DFT results

ScWC2 [I4_1/amd] by DFT-PBEsol -> E_form -0.44 eV atom⁻¹
NH4Ga4F12 [P3m1] by DFT-r2SCAN -> E_form -2.24 eV atom⁻¹
ZnSnP2 [P-4m2] by r2SCAN+rVV10 -> E_form -0.26 eV atom⁻¹ [experimental value: ZnSnP2 (I-42d): formation enthalpy = -86.6 kJ/mol]
Ca2Sc4SiS5 [P2/m] by DFT-r2SCAN -> E_form -2.01 eV atom⁻¹